Mg2AsI [R3m], neutral As vacancy, 28-atom cell
functional: HSEsol
remark: doubtful
total magnetization of the cell: 1 μB

CsAuBr3 perovskite [I4/mmm], neutral Au vacancy (4-fold site), 30-atom cell
functional: revPBE+D3(BJ)
total magnetization of the cell: 1 μB
largest local magnetic moment (spin contribution): 0.228 μB

ordered Si0.5Ge0.5 [P1], Si-site Mn (site 5 of 5), 1-in-15 replacement
functional: DFT (PBEsol)
total magnetization of the cell: 3 μB
largest local magnetic moment (spin contribution): 3.017 μB

Cr3GeNa3O8 [P2/m], neutral H interstitial defect, supercell size: 30 atoms
functional: DFT (PBE)
total magnetization of the cell: 5 μB
largest local magnetic moment (spin contribution): 3.611 μB

ordered AlSe0.5S0.5 [P-6m2], S-site I, 1-in-18 replacement
functional: r²SCAN+rVV10
total magnetization of the cell: 1 μB
largest local magnetic moment (spin contribution): 0.014 μB

AlAs2In5P4 [P3m1], As-site Sn (next to 4 In), 1-in-8 replacement
functional: DFT (r2SCAN)
remark: doubtful: the moment doesn't fit the electron count, so bands are partly filled on this k-mesh
total magnetization of the cell: 0.556 μB
largest local magnetic moment (spin contribution): 0.136 μB

SSeW [C2/m], Se-site Sb (site 1 of 2), 1-in-8 replacement
functional: DFT (LDA)
remark: doubtful: the moment doesn't fit the electron count, so bands are partly filled on this k-mesh
total magnetization of the cell: 0.554 μB
largest local magnetic moment (spin contribution): 0.081 μB

Bi4Sb2Te9, Sb-site Ti in a sheet, 1-in-4 replacement
functional: DFT (LDA)
remark: doubtful: the moment doesn't fit the electron count, so bands are partly filled on this k-mesh
total magnetization of the cell: 0.879 μB
largest local magnetic moment (spin contribution): 0.665 μB

GeN8Si2Sn3 [Pm], N-site C (site 2 of 8), 12.5% C doping
functional: DFT (PBE)
remark: doubtful
total magnetization of the cell: 0.111 μB
largest local magnetic moment (spin contribution): 0.120 μB

ordered Ga0.5Al0.5P [R3m], neutral P vacancy defect (next to 1 Al and 3 Ga), supercell size: 32 atoms
functional: DFT (r2SCAN)
remark: doubtful: the moment doesn't fit the electron count, so bands are partly filled on this k-mesh
total magnetization of the cell: 0.557 μB
largest local magnetic moment (spin contribution): 0.055 μB

As2In3P [P3m1], P-site Si, 1-in-4 replacement
functional: PBE+D3(BJ)
remark: doubtful
total magnetization of the cell: 0.439 μB
largest local magnetic moment (spin contribution): 0.035 μB

AgAuF4 [I4/mcm], neutral Ag vacancy defect, supercell size: 24 atoms
functional: DFT (PBEsol)
remark: doubtful: the moment doesn't fit the electron count, so bands are partly filled on this k-mesh
total magnetization of the cell: 0.780 μB
largest local magnetic moment (spin contribution): 0.212 μB

ordered Hf0.25Ti0.75O2 [P2], O-site F (site 3 of 4), 12.5% F doping
functional: vdW-DF
total magnetization of the cell: 1 μB
largest local magnetic moment (spin contribution): 0.444 μB

WO3 [Pm-3m], neutral W interstitial, 32-atom cell
functional: DFT (PBEsol)
remark: doubtful
total magnetization of the cell: 0.393 μB
largest local magnetic moment (spin contribution): 0.451 μB

CuPt-ordered GaP0.5As0.5 [R3m], neutral As vacancy defect, supercell size: 28 atoms
functional: DFT (PBE)
remark: doubtful
total magnetization of the cell: 0.363 μB
largest local magnetic moment (spin contribution): 0.030 μB

ordered SnS1.75Se0.25 [R3m], S-site As (site 2 of 3), 1-in-14 replacement
functional: TPSS
remark: doubtful: the moment doesn't fit the electron count, so bands are partly filled on this k-mesh
total magnetization of the cell: 0.778 μB
largest local magnetic moment (spin contribution): 0.184 μB

BN, N-site O in a sheet, 1-in-16 replacement
functional: BLYP
remark: doubtful: the moment doesn't fit the electron count, so bands are partly filled on this k-mesh
total magnetization of the cell: 0.569 μB
largest local magnetic moment (spin contribution): 0.019 μB

HgZnS2 [P3m1], neutral Zn vacancy (site 3 of 3), 36-atom cell
functional: DFT (PBE)
remark: doubtful
total magnetization of the cell: 0.220 μB
largest local magnetic moment (spin contribution): 0.034 μB

2H-WSe2 [P63/mmc], Cl substituting for Se, 1 in 16
functional: PBE+D3(BJ)
remark: doubtful: the cell may not be fully relaxed
total magnetization of the cell: 0.220 μB
largest local magnetic moment (spin contribution): 0.040 μB

Mg4O8SiTi [P3m1], O-site F (site 1 of 4), 12.5% F doping
functional: DFT (PBE)
total magnetization of the cell: 0.987 μB
largest local magnetic moment (spin contribution): 0.746 μB

β-Ge3N4 [P63/m], neutral N vacancy defect (site 2 of 2), supercell size: 28 atoms
functional: AM05
remark: doubtful
total magnetization of the cell: 0.379 μB
largest local magnetic moment (spin contribution): 0.092 μB

S4Se4Sn3Ti [P3m1], Sn-site Sc (site 3 of 3), 1-in-12 replacement
functional: r²SCAN+D3(BJ)
remark: doubtful: the moment doesn't fit the electron count, so bands are partly filled on this k-mesh
total magnetization of the cell: 0.547 μB
largest local magnetic moment (spin contribution): 0.043 μB

Li5TiP3 [P-1], neutral Ti vacancy, 36-atom cell
functional: DFT (PBE)
total magnetization of the cell: 2.099 μB
largest local magnetic moment (spin contribution): 0.344 μB

Hf3S6Se2Zr [Cm], S-site I (site 5 of 6), 1-in-12 replacement
functional: DFT (PBE)
remark: doubtful
total magnetization of the cell: 0.000 μB
largest local magnetic moment (spin contribution): 0.000 μB